DFT results

formula, space group, case, theory, remark, result
α-quartz SiO2, -, "Zr–Li defect pair (Zr_Si–Li_i), charge 0, spin 1/2, about C2 symmetry, nucleus: Si with 4 O at 1.59 to 1.62 Å, 3.2 Å from the atom with the most spin, mean of 2 alike", r²SCAN on HSE06 geometries, -, net spin on the atom (in its Voronoi cell) 0.003 electrons
tetragonal HfSiO4, "I4_1/amd, tetragonal", "Si–H defect pair (Si_Hf–H_i), charge 0, spin 1/2, about C1 symmetry, nucleus: Si with 3 O at 1.68 to 1.74 Å, part of the defect and with the most spin", DD-PBE0 on HSE06 geometries, this charge is never the stable one, net spin on the atom (in its Voronoi cell) 0.558 electrons
ordered Hf0.5Zr0.5O2, "Pc, monoclinic", "La–vacancy defect pair (La_Hf–V_O), polar orthorhombic phase, Hf and Zr in alternate (001) planes, charge -2, spin 1/2, on the O site with 2 Hf and 1 Zr at a mean 2.11 Å, about C1 symmetry, nucleus: La with 7 O at 2.33 to 2.89 Å, part of the defect, 3.53 Å from the atom with the most spin", HSE06, -, net spin on the atom (in its Voronoi cell) 0.114 electrons; net p spin on the atom (in its PAW sphere) 0.005 electrons; net d spin on the atom (in its PAW sphere) 0.046 electrons; net f spin on the atom (in its PAW sphere) 0.009 electrons
tetragonal SrTiO3, I4/mcm, "Os on Ti's site, charge +3, spin 1/2, about C1 symmetry, nucleus: Ti with 6 O at 1.86 to 2.11 Å, 4.0 Å from the atom with the most spin, mean of 2 alike", PBEsol on HSE06 geometries, some of the distortion may be the host's own, net spin on the atom (in its Voronoi cell) 0.006 electrons